Simulation summary

1. intermetallic Sc2Pt (Pnma), (010)-oriented surface: r2SCAN surface energy 1.47 J/m²